DFT results

KHClI in Pm, Rb substituting for K, 1 in 8; r2SCAN meta-GGA; lattice parameter along the a axis: 4.901 Å; b-axis lattice constant: 4.684 Å; length of lattice vector c: 6.670 Å; average distance from the dopant site to its 6 nearest neighbors: 3.566 Å; relative change in mean atomic volume: 1.211 %
MoN in Pm-3m, neutral C interstitial, 24-atom cell; r2SCAN meta-GGA; displacement d_max of the most displaced host atom: 0.060 Å